First-principles data

Cu2Mg3Sr [P6/mmm] by DFT (r2SCAN) => permittivity at 633 nm (ε1) -15, permittivity at 633 nm (ε2) 9.8
SrAu2In5 [Immm] by DFT (r2SCAN) => states at Fermi level with spin-orbit coupling 0.33 per eV per atom
F4LiU [C2/c] by r2SCAN+U => electron mass (at 9° from c) 0.72 m_e, electron mass (along b) 0.74 m_e, electron mass (at 9° from the normal to the bc plane) 0.78 m_e
β-OsP4 by DFT (r2SCAN) => electrons per atom (filled shells, Os 5d) 7.2, band centre from the valence band top (filled shells, Os 5d) -2.57 eV, electrons per atom (filled shells, P 3p) 3.4, band centre from the valence band top (filled shells, P 3p) -4.69 eV
N7RaSi4Yb [P63mc] by DFT (r2SCAN) => nearest neighbours (Si–N) 1.71 Å, nearest neighbours (Yb–N) 2.31 Å, nearest neighbours (Ra–N) 3.00 Å
C18H8Cl2CuI2N2O2 [P21/c] by r2SCAN+rVV10 => energy of formation -0.05 eV/atom
SnTaV3O12 [R3c] by DFT (r2SCAN) => computed least direct gap 3.05 eV, computed band gap with spin-orbit coupling 3.00 eV
Br8Co2LiRb3 [P-3m1] by r2SCAN+U+rVV10 => mean electron mass 29.00 m_e